Relaxed structures from a DFT study of S on O's site near the interface of amorphous HfO2 on monolayer WS2

They can include metastable forms and reference structures, such as a clean host or a free molecule. Learned potentials proposed many of the starting structures, and made any amorphous part.

A periodic cell (H8Hf46O95S33W16), relaxed in r2SCAN+rVV10:
198
Lattice="12.6808 0 0 0 10.9819 0 0 0 19.6542" pbc="T T T"
S 1.178 1.579 1.436
S 4.349 1.579 1.403
S 7.533 1.578 1.418
S 2.752 4.33 1.437
S 5.949 4.313 1.412
S 9.135 4.306 1.449
S 12.29 4.316 1.438
S 1.188 7.073 1.421
S 4.343 7.084 1.432
S 7.533 7.072 1.421
S 10.711 7.059 1.418
S 2.779 9.822 1.414
S 5.947 9.832 1.448
S 9.124 9.842 1.438
S 12.297 9.83 1.413
S 10.715 1.587 1.464
W 2.767 0.669 2.98
W 5.94 0.677 2.991
W 9.111 0.676 2.999
W 12.291 0.655 3.011
W 1.188 3.405 3.012
W 4.352 3.412 2.964
W 7.528 3.406 2.988
W 10.718 3.41 3.022
W 2.773 6.159 2.994
W 5.938 6.153 2.971
W 9.119 6.156 2.982
W 12.295 6.154 2.994
W 1.196 8.902 2.98
W 4.361 8.911 2.991
W 7.526 8.901 2.987
W 10.721 8.896 2.971
S 4.34 1.596 4.522
S 5.927 4.327 4.527
S 9.12 4.336 4.539
S 4.368 7.075 4.545
S 7.521 7.064 4.545
S 10.699 7.072 4.542
S 9.125 9.797 4.52
S 12.299 9.792 4.543
S 1.188 1.567 4.562
S 7.519 1.587 4.559
S 10.689 1.564 4.593
S 2.792 4.325 4.561
S 12.298 4.337 4.58
S 1.2 7.076 4.557
S 2.776 9.824 4.554
S 5.947 9.825 4.562
H 8.411 3.768 6.701
H 9.165 10.094 6.735
O 7.477 3.678 6.898
H 11.367 7.312 6.989
O 2.358 1.824 7.22
H 6.023 4.423 7.284
S 5.377 1.202 7.439
O 12.081 2.463 7.351
O 12.211 7.425 7.446
O 11.8 10.569 7.372
O 9.093 10.75 7.441
O 3.612 6.537 7.53
O 1.588 4.643 7.637
Hf 10.648 1.223 7.707
O 5.442 4.165 8.033
O 1.903 9.581 7.954
O 4.342 9.635 8.134
Hf 2.952 0.299 8.322
Hf 3.556 4.713 8.323
Hf 1.042 2.734 8.36
O 9.263 2.668 8.406
O 11.174 4.889 8.392
Hf 12.624 9.234 8.464
Hf 0.207 5.755 8.638
O 7.601 8.795 8.552
Hf 7.126 2.666 8.652
Hf 6.162 10.209 8.67
Hf 3.322 8 8.753
O 1.377 7.389 9.179
O 7.573 0.645 9.326
O 1.017 0.985 9.336
O 9.263 6.393 9.404
O 3.04 3.104 9.544
O 10.738 8.736 9.513
Hf 9.158 9.947 9.477
O 10.561 0.524 9.579
Hf 9.742 4.317 9.612
O 5.356 7.478 9.559
O 7.582 4.561 9.688
Hf 7.362 6.974 9.69
O 0.763 4.159 10.062
O 3.506 5.571 10.141
O 3.154 0.113 10.32
O 0.509 9.589 10.422
O 6.038 2.539 10.473
O 12.224 6.448 10.511
O 5.802 10.399 10.606
O 11.184 3.094 10.658
O 3.178 8.181 10.874
O 8.419 8.356 10.902
Hf 10.309 7.244 11.033
O 8.525 2.564 11.098
Hf 1.163 0.423 11.252
Hf 0.941 7.816 11.252
Hf 6.965 0.977 11.428
Hf 10.268 1.49 11.368
Hf 2.785 3.933 11.373
O 6.68 6.216 11.443
Hf 4.669 6.688 11.441
O 8.829 10.796 11.351
O 10.297 5.249 11.46
Hf 6.876 4.069 11.628
Hf 12.22 4.594 11.729
Hf 4.08 10.052 11.773
O 1.51 5.462 12.043
O 1.759 2.237 12.115
O 4.836 4.452 12.145
O 11.702 8.188 12.196
O 12.043 0.677 12.251
O 5.313 8.489 12.456
O 2.172 10.208 12.543
O 4.797 0.58 12.815
Hf 8.297 9.247 12.826
O 9.342 7.332 13.045
O 6.813 2.434 13.085
O 8.264 4.6 13.098
O 1.548 7.851 13.113
O 7.219 10.846 13.249
O 3.781 6.536 13.336
O 9.822 1.617 13.354
O 12.318 3.509 13.442
O 10.001 9.762 13.569
O 2.812 3.962 13.652
O 12.213 6.089 13.715
Hf 1.811 6.026 14.074
Hf 11.101 7.884 14.14
Hf 11.218 0.306 14.191
Hf 1.365 2.547 14.19
Hf 8.561 2.946 14.321
O 6.043 5.929 14.279
Hf 8.093 6.213 14.423
Hf 5.12 7.791 14.365
O 7.259 8.276 14.443
Hf 1.656 9.411 14.433
Hf 5.911 0.85 14.458
Hf 4.637 4.462 14.484
O 12.296 9.538 14.616
O 1.77 0.507 14.707
O 3.604 9.075 14.877
O 4.769 2.447 15.119
Hf 11.581 4.719 15.229
O 10.022 6.113 15.197
O 12.479 1.696 15.4
O 0.959 4.492 15.364
O 10.205 3.203 15.515
O 1.426 7.489 15.451
O 7.521 1.722 15.556
O 7.846 4.466 15.551
O 3.377 5.632 15.594
O 5.746 10.218 15.645
O 10.211 0.483 15.863
O 9.96 8.66 15.93
O 2.299 2.552 16.153
O 12.022 6.517 16.442
O 5.271 7.744 16.399
O 7.883 6.877 16.514
O 5.319 4.424 16.63
Hf 7.127 8.837 16.633
O 1.68 9.627 16.697
Hf 1.317 0.676 16.764
Hf 3.928 9.453 16.893
Hf 11.249 2.038 17.086
Hf 4.268 2.421 17.115
O 11.854 4.044 17.209
Hf 10.201 7.06 17.159
O 8.108 10.474 17.2
O 3.382 0.483 17.325
Hf 1.262 3.941 17.339
Hf 0.86 7.683 17.314
Hf 7.228 5.017 17.356
Hf 10.289 10.134 17.413
O 12.102 0.077 17.466
Hf 7.771 1.504 17.529
Hf 3.823 5.922 17.516
O 3.097 7.857 17.849
O 5.828 1.502 17.925
O 1.645 5.872 17.928
O 11.635 8.412 17.99
O 0.579 2.172 18.051
O 3.285 3.933 18.112
O 9.768 1.224 18.234
O 7.85 3.383 18.174
O 5.69 9.406 18.157
O 9.195 5.601 18.253
O 8.973 8.455 18.294
O 5.703 6.049 18.533
H 5.877 10.28 18.532
H 9.569 4.816 18.67
H 5.872 6.845 19.052
H 8.826 8.263 19.225

A periodic cell (H8Hf46O95S33W16, charge +2), relaxed in HSE06+D3(BJ):
198
Lattice="12.6808 0 0 0 10.9819 0 0 0 19.6542" pbc="T T T"
S 1.065 1.025 1.497
S 4.25 1.019 1.487
S 7.433 1.029 1.514
S 2.654 3.764 1.503
S 5.841 3.773 1.496
S 9.021 3.785 1.533
S 12.176 3.779 1.51
S 1.075 6.522 1.503
S 4.236 6.523 1.516
S 7.438 6.532 1.541
S 10.594 6.529 1.53
S 5.844 9.249 1.536
S 2.668 9.256 1.497
S 12.175 9.274 1.517
S 10.596 1.035 1.554
S 9.002 9.273 1.584
W 2.655 0.107 3.036
W 4.248 2.852 3.042
W 2.66 5.598 3.049
W 5.832 0.111 3.058
W 9.001 0.13 3.095
W 12.191 0.11 3.078
W 1.082 2.853 3.059
W 7.42 2.862 3.061
W 10.605 2.88 3.082
W 5.833 5.6 3.052
W 9.013 5.612 3.087
W 12.187 5.611 3.064
W 1.085 8.348 3.056
W 4.246 8.349 3.069
W 7.407 8.345 3.105
W 10.611 8.35 3.084
S 1.093 1.024 4.607
S 4.225 1.014 4.572
S 7.4 1.039 4.62
S 10.604 1.049 4.632
S 2.676 3.773 4.6
S 5.824 3.773 4.595
S 9.001 3.779 4.627
S 12.202 3.796 4.611
S 1.097 6.519 4.609
S 4.246 6.505 4.599
S 7.405 6.504 4.635
S 10.608 6.519 4.631
S 2.661 9.269 4.607
S 5.815 9.274 4.636
S 9.009 9.257 4.625
S 12.203 9.26 4.613
H 9.012 10.141 6.664
H 11.418 7.407 6.958
H 9.176 3.455 7.114
O 2.33 2.031 7.16
O 12.063 10.698 7.262
S 5.257 1.901 7.397
O 12.086 2.641 7.395
H 6.406 5.406 7.361
O 12.255 7.543 7.412
O 9.25 10.755 7.366
Hf 10.848 1.174 7.487
O 3.522 6.871 7.59
O 1.771 4.9 7.703
O 5.43 3.535 7.819
O 9.128 2.962 7.947
O 4.419 10.099 7.949
O 5.989 6.027 7.963
O 1.962 9.853 7.979
Hf 1.096 3.009 8.317
Hf 3.801 4.999 8.276
Hf 2.938 0.609 8.351
O 11.229 5.067 8.439
O 7.66 8.859 8.477
Hf 0.006 9.322 8.469
Hf 0.28 5.954 8.656
Hf 3.294 8.382 8.707
Hf 7.131 2.657 8.857
Hf 6.102 10.024 8.941
O 7.482 0.624 9.201
O 1.368 7.665 9.155
Hf 7.226 6.924 9.341
O 10.521 0.74 9.401
O 1.132 1.288 9.352
O 9.192 6.524 9.388
O 10.792 8.902 9.431
Hf 9.173 10.069 9.401
O 3.151 3.381 9.465
Hf 9.773 4.518 9.643
O 7.578 4.617 9.59
O 5.377 8.156 9.582
O 0.815 4.346 10.06
O 3.718 5.768 10.108
O 3.228 0.287 10.34
O 0.53 9.822 10.387
O 6.054 2.624 10.511
O 12.266 6.649 10.493
O 11.2 3.303 10.643
O 8.581 2.646 10.697
O 3.153 8.4 10.839
O 5.852 10.614 10.796
O 8.513 8.607 10.871
Hf 10.282 7.448 10.982
Hf 1.228 0.64 11.244
O 6.552 6.355 11.162
O 8.89 0.024 11.29
Hf 10.369 1.63 11.264
Hf 2.848 4.132 11.34
Hf 0.932 8.048 11.269
O 10.324 5.449 11.408
Hf 4.633 7.028 11.441
Hf 7.1 1.11 11.493
Hf 6.822 4.268 11.614
Hf 12.276 4.809 11.721
Hf 4.089 10.299 11.89
O 1.58 5.674 11.995
O 1.859 2.437 12.094
O 11.695 8.385 12.138
O 12.085 0.873 12.171
O 4.879 4.517 12.196
O 5.297 8.708 12.5
O 2.157 10.399 12.545
Hf 8.348 9.411 12.791
O 4.758 0.791 12.951
O 6.953 2.585 12.993
O 8.232 4.804 13.017
O 9.366 7.522 13.016
O 1.577 8.05 13.105
O 9.842 1.857 13.21
O 7.256 0.027 13.252
O 3.825 6.718 13.278
O 12.409 3.713 13.401
O 10.038 9.971 13.517
O 2.836 4.194 13.65
O 12.255 6.281 13.671
Hf 11.24 0.533 14.133
Hf 1.847 6.224 14.054
Hf 11.133 8.101 14.097
Hf 1.432 2.748 14.185
O 6.083 6.117 14.214
Hf 8.621 3.171 14.29
Hf 8.132 6.424 14.42
Hf 5.151 7.957 14.399
O 7.284 8.45 14.418
Hf 5.975 1.029 14.495
Hf 4.665 4.663 14.48
Hf 1.677 9.607 14.451
O 12.321 9.775 14.534
O 1.825 0.7 14.706
O 3.631 9.241 14.876
O 4.851 2.659 15.116
Hf 11.64 4.929 15.218
O 10.075 6.321 15.157
O 12.53 1.896 15.352
O 10.273 3.407 15.435
O 1.011 4.699 15.357
O 1.395 7.688 15.428
O 7.593 1.945 15.517
O 7.892 4.678 15.512
O 3.446 5.913 15.56
O 5.777 10.395 15.638
O 10.253 0.7 15.796
O 10.052 8.844 15.87
O 2.351 2.756 16.136
O 5.319 7.947 16.424
O 12.051 6.662 16.48
O 7.93 7.079 16.492
O 5.352 4.651 16.601
Hf 1.371 0.873 16.748
Hf 7.151 9.042 16.655
O 1.714 9.819 16.682
Hf 3.959 9.648 16.896
Hf 11.309 2.223 17.049
Hf 4.314 2.62 17.104
Hf 10.238 7.256 17.14
O 8.164 10.684 17.112
O 11.9 4.207 17.179
O 3.422 0.683 17.31
Hf 1.304 4.132 17.333
Hf 7.273 5.214 17.342
Hf 0.89 7.864 17.304
Hf 10.338 10.33 17.334
O 12.139 0.274 17.411
Hf 7.832 1.706 17.495
Hf 3.865 6.121 17.516
O 3.126 8.053 17.838
O 5.883 1.689 17.88
O 1.696 6.063 17.906
O 0.632 2.353 18.029
O 11.661 8.605 17.957
O 7.883 3.576 18.139
O 3.328 4.137 18.089
O 9.816 1.42 18.181
O 9.23 5.792 18.24
O 9.008 8.683 18.232
O 5.723 9.686 18.153
H 5.876 10.597 18.444
O 5.751 6.192 18.542
H 9.606 5.018 18.664
H 5.932 6.871 19.194
H 8.913 8.656 19.19

A periodic cell (H8Hf46O95S33W16, charge +1, net moment 1 μB), relaxed in HSE06+D3(BJ):
198
Lattice="12.6808 0 0 0 10.9819 0 0 0 19.6542" pbc="T T T"
S 1.558 1.346 1.513
S 7.866 1.345 1.475
S 11.076 1.349 1.493
S 4.701 1.355 1.528
S 6.277 4.098 1.513
S 9.48 4.08 1.484
S 12.664 4.084 1.501
S 1.564 6.831 1.517
S 7.864 6.835 1.494
S 11.067 6.821 1.47
S 3.145 9.59 1.52
S 6.291 9.584 1.524
S 9.48 9.587 1.483
S 12.671 9.584 1.477
S 3.135 4.094 1.553
S 4.692 6.856 1.568
W 9.471 0.431 3.014
W 12.647 0.419 3.047
W 7.886 3.18 3.027
W 11.064 3.18 3.044
W 9.467 5.92 3.021
W 12.647 5.918 3.045
W 7.892 8.666 3.042
W 11.072 8.662 3.01
W 3.124 0.429 3.079
W 6.303 0.432 3.06
W 1.546 3.17 3.081
W 4.72 3.18 3.09
W 3.125 5.922 3.1
W 6.301 5.926 3.072
W 1.552 8.663 3.055
W 4.718 8.679 3.09
S 1.519 1.329 4.611
S 4.722 1.339 4.617
S 11.032 1.337 4.583
S 7.911 1.353 4.565
S 3.13 4.087 4.649
S 6.327 4.093 4.615
S 9.469 4.096 4.582
S 12.631 4.1 4.606
S 1.527 6.842 4.623
S 4.727 6.841 4.639
S 7.905 6.843 4.595
S 11.04 6.836 4.558
S 3.119 9.578 4.629
S 6.328 9.583 4.617
S 9.493 9.573 4.561
S 12.639 9.563 4.579
H 11.155 7.299 6.996
H 8.214 10.968 6.971
S 5.993 0.952 7.105
H 9.062 3.494 7.202
O 2.434 1.947 7.341
H 6.233 5.506 7.341
O 11.816 10.595 7.299
O 9.092 10.824 7.34
O 12.015 2.572 7.377
O 12.011 7.427 7.412
Hf 10.71 1.161 7.548
O 6.731 6.312 7.52
O 3.598 6.579 7.641
O 1.55 4.736 7.661
O 5.326 3.904 7.905
O 1.707 9.6 7.864
O 8.925 2.93 7.977
O 4.116 9.865 8.036
Hf 3.56 4.707 8.339
Hf 2.638 0.315 8.366
Hf 0.987 2.874 8.395
O 10.954 4.967 8.37
O 7.528 8.906 8.518
Hf 12.456 9.181 8.451
Hf 0.04 5.783 8.617
Hf 6.77 2.812 8.702
Hf 3.137 8.139 8.653
Hf 5.917 10.022 8.855
O 1.222 7.452 9.108
O 7.334 0.646 9.237
O 0.867 1.063 9.303
Hf 7.17 6.932 9.294
Hf 9.017 10.065 9.409
O 10.402 0.71 9.452
O 9.113 6.476 9.455
O 5.252 8.022 9.546
O 10.61 8.856 9.455
O 2.873 3.233 9.637
O 7.444 4.582 9.607
Hf 9.589 4.447 9.673
O 0.483 4.236 9.954
O 3.638 5.565 10.2
O 3.015 0.212 10.333
O 0.395 9.669 10.358
O 5.881 2.593 10.456
O 12.102 6.552 10.476
O 11.017 3.215 10.664
O 5.628 10.587 10.724
O 2.997 8.298 10.759
O 8.424 2.657 10.883
O 8.377 8.555 10.897
Hf 10.14 7.374 11.013
Hf 1.036 0.53 11.247
O 6.415 6.235 11.163
Hf 0.809 7.917 11.226
Hf 10.184 1.574 11.322
Hf 4.546 6.991 11.342
O 8.735 10.959 11.293
Hf 6.941 1.067 11.403
Hf 2.857 4.011 11.501
O 10.188 5.369 11.454
Hf 6.747 4.176 11.621
Hf 12.12 4.692 11.71
Hf 3.925 10.221 11.868
O 1.435 5.463 11.993
O 1.693 2.311 12.124
O 11.917 0.765 12.199
O 11.586 8.277 12.166
O 4.805 4.241 12.323
O 5.119 8.639 12.503
O 1.973 10.268 12.515
Hf 8.181 9.321 12.794
O 4.501 0.691 12.99
O 6.806 2.451 13.012
O 9.216 7.426 13.035
O 8.115 4.693 13.057
O 1.473 7.906 13.069
O 3.703 6.551 13.17
O 7.025 10.887 13.16
O 9.707 1.732 13.287
O 12.24 3.6 13.419
O 9.878 9.864 13.528
O 2.703 4.053 13.711
O 12.127 6.172 13.689
Hf 1.715 6.098 14.034
Hf 10.987 7.976 14.104
Hf 11.088 0.4 14.162
Hf 1.259 2.617 14.191
O 5.952 5.988 14.223
Hf 8.467 3.045 14.316
Hf 7.988 6.316 14.43
Hf 4.96 7.787 14.363
O 7.11 8.34 14.409
Hf 1.528 9.473 14.426
Hf 5.822 0.917 14.454
Hf 4.562 4.512 14.486
O 12.174 9.637 14.556
O 1.649 0.563 14.702
O 3.482 9.12 14.864
O 4.71 2.524 15.144
Hf 11.497 4.807 15.219
O 9.933 6.202 15.166
O 12.372 1.776 15.373
O 0.873 4.584 15.366
O 1.257 7.563 15.408
O 7.438 1.811 15.535
O 10.118 3.293 15.473
O 7.741 4.561 15.529
O 3.357 5.866 15.505
O 5.633 10.322 15.663
O 10.102 0.572 15.831
O 9.89 8.732 15.894
O 2.189 2.614 16.144
O 5.168 7.837 16.389
O 11.911 6.551 16.476
O 7.778 6.963 16.493
O 5.21 4.53 16.605
Hf 6.991 8.924 16.626
O 1.571 9.691 16.672
Hf 1.213 0.742 16.751
Hf 3.817 9.528 16.879
Hf 11.153 2.103 17.069
Hf 4.164 2.479 17.115
Hf 10.099 7.141 17.145
O 11.756 4.092 17.189
O 8.007 10.55 17.155
O 3.271 0.554 17.324
Hf 1.152 4.002 17.336
Hf 0.75 7.745 17.288
O 11.993 0.146 17.427
Hf 7.137 5.092 17.352
Hf 10.184 10.208 17.38
Hf 7.679 1.576 17.514
Hf 3.725 6.005 17.478
O 2.988 7.93 17.828
O 5.738 1.596 17.926
O 1.559 5.942 17.883
O 0.476 2.225 18.041
O 11.527 8.484 17.967
O 7.771 3.455 18.138
O 3.179 4.018 18.066
O 9.672 1.282 18.212
O 5.568 9.503 18.159
O 9.089 5.685 18.25
O 8.869 8.545 18.265
O 5.601 6.08 18.524
H 5.742 10.382 18.517
H 9.463 4.914 18.684
H 5.748 6.788 19.154
H 8.755 8.411 19.207

A periodic cell (H8Hf46O95S33W16, charge +1, net moment 1 μB), relaxed in HSE06+D3(BJ):
198
Lattice="12.6808 0 0 0 10.9819 0 0 0 19.6542" pbc="T T T"
S 1.462 1.368 1.518
S 4.609 1.375 1.524
S 7.778 1.369 1.476
S 10.987 1.375 1.505
S 3.038 4.113 1.549
S 6.189 4.114 1.509
S 9.393 4.1 1.494
S 12.569 4.105 1.509
S 10.976 6.842 1.477
S 1.467 6.853 1.516
S 7.777 6.852 1.489
S 3.049 9.613 1.516
S 6.197 9.609 1.518
S 9.389 9.612 1.491
S 12.577 9.608 1.481
S 4.599 6.874 1.553
W 9.377 0.46 3.02
W 7.793 3.199 3.031
W 9.375 5.942 3.026
W 7.791 8.684 3.035
W 10.985 8.681 3.016
W 12.556 0.441 3.056
W 3.033 0.452 3.077
W 6.212 0.456 3.058
W 1.454 3.191 3.086
W 4.627 3.201 3.083
W 10.973 3.202 3.058
W 3.035 5.943 3.093
W 6.208 5.946 3.063
W 12.556 5.939 3.051
W 1.461 8.685 3.054
W 4.625 8.699 3.08
S 9.391 9.591 4.547
S 1.434 1.351 4.617
S 4.629 1.363 4.615
S 7.814 1.374 4.574
S 10.941 1.356 4.595
S 3.043 4.111 4.645
S 6.23 4.116 4.61
S 9.373 4.119 4.59
S 12.544 4.124 4.616
S 1.443 6.863 4.622
S 4.636 6.863 4.63
S 7.806 6.864 4.59
S 10.949 6.857 4.567
S 3.031 9.599 4.625
S 6.23 9.604 4.612
S 12.552 9.582 4.583
H 8.886 10.146 6.695
H 11.195 7.278 6.995
S 5.963 0.957 7.125
H 9.08 3.466 7.206
O 2.464 1.926 7.34
O 11.868 10.595 7.308
O 12.048 2.535 7.377
H 6.265 5.472 7.357
O 12.049 7.414 7.414
O 9.13 10.755 7.394
O 6.767 6.28 7.523
Hf 10.726 1.142 7.556
O 1.579 4.713 7.666
O 3.626 6.554 7.65
O 5.359 3.888 7.923
O 1.747 9.584 7.878
O 8.956 2.9 7.982
O 4.155 9.834 8.037
Hf 2.687 0.298 8.37
Hf 1.017 2.849 8.397
Hf 3.592 4.683 8.351
O 10.987 4.947 8.37
O 7.568 8.872 8.523
Hf 12.493 9.17 8.457
Hf 0.074 5.763 8.622
Hf 6.799 2.778 8.715
Hf 3.175 8.116 8.662
Hf 5.963 10.011 8.843
O 1.255 7.432 9.116
O 7.365 0.629 9.251
O 0.909 1.042 9.311
Hf 7.199 6.9 9.3
Hf 9.044 10.035 9.436
O 10.401 0.703 9.454
O 9.148 6.456 9.461
O 10.648 8.836 9.469
O 2.901 3.208 9.645
O 7.479 4.558 9.615
O 5.288 7.991 9.55
Hf 9.623 4.427 9.676
O 0.51 4.213 9.954
O 3.675 5.538 10.212
O 3.053 0.19 10.338
O 0.429 9.651 10.367
O 5.91 2.571 10.472
O 12.137 6.528 10.485
O 11.047 3.192 10.668
O 5.665 10.549 10.721
O 3.033 8.276 10.766
O 8.451 2.637 10.899
O 8.412 8.531 10.911
Hf 10.176 7.35 11.022
O 6.451 6.209 11.174
Hf 0.843 7.897 11.23
Hf 1.073 0.509 11.253
Hf 10.209 1.557 11.334
Hf 4.584 6.97 11.346
O 8.764 10.94 11.315
Hf 6.962 1.039 11.414
Hf 2.899 3.984 11.511
O 10.222 5.345 11.459
Hf 6.787 4.15 11.631
Hf 12.156 4.667 11.713
Hf 3.963 10.198 11.871
O 1.471 5.432 12
O 1.729 2.288 12.134
O 11.949 0.743 12.201
O 11.622 8.254 12.174
O 4.844 4.213 12.338
O 5.154 8.614 12.511
O 2.013 10.247 12.522
Hf 8.218 9.299 12.806
O 4.554 0.676 12.978
O 6.843 2.426 13.027
O 9.253 7.402 13.046
O 8.153 4.67 13.071
O 1.51 7.882 13.073
O 3.739 6.525 13.175
O 7.058 10.86 13.174
O 9.745 1.713 13.301
O 12.274 3.576 13.425
O 9.916 9.841 13.539
O 2.739 4.028 13.721
O 12.163 6.149 13.696
Hf 1.751 6.074 14.038
Hf 11.025 7.952 14.112
Hf 11.126 0.378 14.168
Hf 1.295 2.595 14.198
O 5.989 5.963 14.234
Hf 8.501 3.022 14.328
Hf 8.024 6.293 14.44
Hf 4.993 7.761 14.369
O 7.145 8.317 14.419
Hf 1.565 9.45 14.431
Hf 5.858 0.897 14.462
Hf 4.599 4.488 14.495
O 12.212 9.614 14.562
O 1.686 0.541 14.709
O 3.518 9.099 14.869
O 4.743 2.5 15.155
Hf 11.533 4.784 15.225
O 9.969 6.178 15.176
O 12.408 1.753 15.382
O 0.909 4.561 15.373
O 1.294 7.54 15.412
O 7.471 1.788 15.549
O 10.153 3.27 15.484
O 7.777 4.539 15.543
O 3.393 5.844 15.512
O 5.666 10.303 15.671
O 10.14 0.547 15.838
O 9.928 8.708 15.902
O 2.225 2.59 16.152
O 5.203 7.815 16.395
O 11.949 6.528 16.481
O 7.812 6.942 16.504
O 5.245 4.508 16.618
Hf 7.025 8.904 16.627
O 1.607 9.668 16.677
Hf 1.247 0.719 16.757
Hf 3.851 9.506 16.884
Hf 11.188 2.081 17.075
Hf 4.198 2.454 17.126
O 11.792 4.07 17.197
Hf 10.137 7.117 17.153
O 8.042 10.527 17.165
O 3.304 0.531 17.333
Hf 1.188 3.979 17.342
Hf 0.788 7.722 17.293
O 12.028 0.125 17.438
Hf 7.17 5.072 17.363
Hf 10.22 10.185 17.384
Hf 7.71 1.554 17.527
Hf 3.76 5.983 17.486
O 3.023 7.909 17.835
O 5.77 1.57 17.94
O 1.597 5.918 17.891
O 0.511 2.204 18.048
O 11.569 8.46 17.974
O 3.215 3.994 18.075
O 9.704 1.262 18.218
O 7.798 3.434 18.152
O 5.604 9.478 18.163
O 9.124 5.664 18.26
O 8.915 8.523 18.274
O 5.634 6.068 18.537
H 5.778 10.357 18.52
H 9.495 4.889 18.688
H 5.787 6.799 19.139
H 8.8 8.394 19.216

A periodic cell (H8Hf46O95S33W16), relaxed in HSE06+D3(BJ):
198
Lattice="12.6808 0 0 0 10.9819 0 0 0 19.6542" pbc="T T T"
S 1.112 1.501 1.482
S 4.293 1.503 1.458
S 7.472 1.504 1.485
S 10.644 1.515 1.529
S 2.694 4.24 1.487
S 5.892 4.235 1.478
S 9.07 4.231 1.518
S 12.217 4.233 1.501
S 1.124 6.984 1.469
S 4.287 6.996 1.48
S 7.476 6.989 1.478
S 10.64 6.974 1.481
S 2.715 9.742 1.457
S 12.226 9.748 1.462
S 5.88 9.751 1.488
S 9.054 9.761 1.499
W 2.706 0.589 3.013
W 5.875 0.593 3.032
W 9.045 0.594 3.05
W 12.231 0.573 3.046
W 1.125 3.323 3.049
W 4.295 3.33 3.014
W 7.465 3.328 3.042
W 2.712 6.076 3.026
W 5.881 6.076 3.021
W 9.051 6.076 3.041
W 12.231 6.073 3.036
W 1.132 8.819 3.007
W 4.296 8.828 3.02
W 7.455 8.819 3.022
W 10.653 8.814 3.013
W 10.647 3.337 3.081
S 9.049 9.709 4.547
S 1.132 1.483 4.583
S 4.276 1.51 4.553
S 7.451 1.5 4.595
S 10.634 1.479 4.617
S 2.728 4.246 4.582
S 5.869 4.251 4.575
S 9.04 4.254 4.61
S 12.243 4.261 4.61
S 1.143 6.998 4.575
S 4.3 6.998 4.568
S 7.455 6.998 4.576
S 10.639 6.995 4.577
S 2.711 9.74 4.566
S 5.874 9.739 4.583
S 12.239 9.706 4.558
H 8.943 10.111 6.709
H 11.304 7.265 7.043
O 2.401 1.847 7.216
H 9.117 3.427 7.199
O 11.97 10.565 7.326
S 5.413 1.027 7.413
O 12.107 2.504 7.352
H 6.391 5.441 7.42
O 12.174 7.377 7.436
O 9.214 10.722 7.397
O 6.891 6.265 7.531
Hf 10.807 1.1 7.555
O 3.701 6.523 7.582
O 1.648 4.665 7.662
O 5.496 3.952 7.907
O 1.905 9.575 7.942
O 9.006 2.842 7.962
O 4.298 9.641 8.025
Hf 2.955 0.292 8.296
Hf 3.692 4.665 8.285
Hf 1.097 2.766 8.354
O 11.136 4.872 8.437
O 7.656 8.869 8.529
Hf 12.658 9.156 8.472
Hf 0.2 5.73 8.642
Hf 6.845 2.679 8.675
Hf 3.322 8.023 8.727
Hf 6.075 10.059 8.831
O 1.36 7.397 9.142
O 7.539 0.612 9.304
O 1.051 1.018 9.323
Hf 7.291 6.903 9.307
O 10.51 0.687 9.459
O 9.249 6.406 9.46
O 10.761 8.808 9.47
Hf 9.152 10.013 9.451
O 3.059 3.138 9.552
O 7.574 4.494 9.62
O 5.372 7.874 9.615
Hf 9.702 4.379 9.702
O 0.773 4.191 10.059
O 3.677 5.559 10.124
O 3.176 0.1 10.303
O 0.53 9.601 10.396
O 6.039 2.533 10.476
O 12.225 6.486 10.491
O 11.205 3.17 10.657
O 5.799 10.527 10.735
O 3.138 8.19 10.856
O 8.518 8.506 10.905
O 8.614 2.629 10.955
Hf 10.276 7.32 11.006
Hf 1.205 0.449 11.229
O 6.604 6.183 11.191
Hf 10.356 1.537 11.34
Hf 0.957 7.833 11.253
O 8.927 10.902 11.349
Hf 7.12 1.012 11.397
Hf 2.833 3.978 11.374
Hf 4.695 6.806 11.402
O 10.306 5.306 11.472
Hf 6.872 4.129 11.599
Hf 12.243 4.657 11.724
Hf 4.077 10.094 11.824
O 1.544 5.515 12.01
O 1.816 2.258 12.103
O 12.077 0.708 12.215
O 4.881 4.377 12.211
O 11.713 8.212 12.18
O 5.3 8.533 12.481
O 2.141 10.209 12.527
Hf 8.329 9.28 12.801
O 4.604 0.552 13.016
O 6.896 2.416 13.017
O 9.347 7.376 13.044
O 8.229 4.649 13.073
O 1.568 7.871 13.114
O 7.175 10.851 13.168
O 9.861 1.691 13.309
O 3.824 6.54 13.289
O 12.373 3.556 13.42
O 2.813 4.018 13.645
O 10.021 9.809 13.56
O 12.244 6.123 13.718
Hf 1.834 6.06 14.061
Hf 11.12 7.932 14.108
Hf 11.239 0.35 14.167
Hf 1.397 2.576 14.171
O 6.079 5.967 14.245
Hf 8.59 2.998 14.306
Hf 5.928 0.871 14.425
Hf 4.657 4.508 14.445
Hf 8.123 6.266 14.436
Hf 5.13 7.799 14.368
O 7.274 8.306 14.433
Hf 1.668 9.436 14.432
O 12.314 9.587 14.578
O 1.78 0.525 14.699
O 3.613 9.071 14.884
O 4.839 2.514 15.104
Hf 11.62 4.76 15.236
O 10.066 6.167 15.189
O 12.509 1.735 15.374
O 0.992 4.526 15.363
O 1.398 7.518 15.443
O 7.567 1.763 15.527
O 10.241 3.25 15.484
O 7.887 4.518 15.543
O 3.421 5.715 15.565
O 5.776 10.251 15.634
O 10.245 0.522 15.838
O 10.031 8.689 15.92
O 2.337 2.579 16.127
O 5.298 7.784 16.406
O 12.05 6.488 16.514
O 7.91 6.927 16.517
O 5.349 4.489 16.615
Hf 7.127 8.888 16.622
Hf 1.358 0.705 16.745
O 1.709 9.654 16.692
Hf 3.945 9.479 16.886
Hf 11.292 2.058 17.065
Hf 4.309 2.455 17.086
O 11.894 4.039 17.2
Hf 10.241 7.098 17.164
O 8.145 10.502 17.179
O 3.415 0.517 17.301
Hf 1.299 3.96 17.326
Hf 0.893 7.696 17.316
O 12.134 0.113 17.444
Hf 7.259 5.053 17.354
Hf 10.33 10.166 17.385
Hf 7.812 1.538 17.495
Hf 3.858 5.949 17.503
O 3.118 7.884 17.843
O 5.868 1.537 17.896
O 1.698 5.886 17.924
O 0.632 2.188 18.035
O 11.685 8.444 17.981
O 3.323 3.956 18.084
O 5.705 9.484 18.147
O 9.8 1.254 18.207
O 7.875 3.412 18.153
O 9.221 5.637 18.259
O 9.051 8.508 18.303
H 5.874 10.38 18.469
O 5.726 6.046 18.553
H 9.589 4.851 18.669
H 5.902 6.777 19.15
H 8.94 8.383 19.246
